* cubic MnPdPtAl in F-43m, cubic: DFT-r2SCAN states at Fermi level with spin-orbit coupling 0.35 per eV per atom
* Ca2Eu2P2O in I4/mmm: DFT-r2SCAN magnetisation 1.03 T, spin polarisation at Fermi level 97 %
* cubic NbFeNiAl in F-43m, cubic: DFT-HSE06 calculated band gap 0.00 eV
* NiGa in P6/mmm: DFT-r2SCAN permittivity at 633 nm (ε1) -8.1, permittivity at 633 nm (ε2) 19
* hexagonal ScAu3Al2 in P63/mmc, hexagonal: DFT-r2SCAN permittivity at 633 nm (ε1) -6.2, permittivity at 633 nm (ε2) 21
* orthorhombic K2LiVSe4 in Fddd, orthorhombic: r²SCAN+rVV10 electron effective mass 2.00 m_e
* monoclinic Cu2Ru3O8 in C2/m, monoclinic: r²SCAN+U nearest neighbours (Ru–O) 1.92 Å, nearest neighbours (Cu–O) 1.96 Å
* monoclinic NaVO(AsO4) in P21/c, monoclinic: r²SCAN+U elastic constant (C46) 14.6 GPa